First-principles data

1. Te-substituted β-Ga₂O₃ (C2/m, Te on Ga sites, Te/(Te+Ga) = 4.17 at.%, 1.6×10²¹ cm⁻³), neutral dopant in a periodic supercell, site coordinated by 6 O, undoped r2SCAN lattice parameters, C_s site symmetry, without SOC: TASK on r2SCAN geometries (remark: not checked against measurements; another form is close in energy, and other methods may prefer it) calculated mean energy of the majority-spin Te p level in the gap (above the valence band edge) 3.60 eV, calculated bottom of the majority-spin Te p level in the gap (above the valence band edge) 3.47 eV, calculated top of the majority-spin Te p level in the gap (above the valence band edge) 3.68 eV, filling of the majority-spin Te p level in the gap 100 %, share on Te of the majority-spin Te p level in the gap 54 %